{"formula": "orthorhombic Mn2OF3", "sg": "Pnma, no. 62", "xc": "r2SCAN+U", "net magnetization [μB/atom]": 1.50}